Calculated properties

| compound | symmetry | case | functional | DOS within ~0.4 eV of E_F [states/eV per atom] |
|---|---|---|---|---|
| Pt3S2Se2Te2 | P3m1 | - | r²SCAN+SOC | 0.312 |
| Al5W | P6_322, no. 182 | Mo_Al center (site 3 of 3), 1 in 30 | r²SCAN+SOC | 0.270 |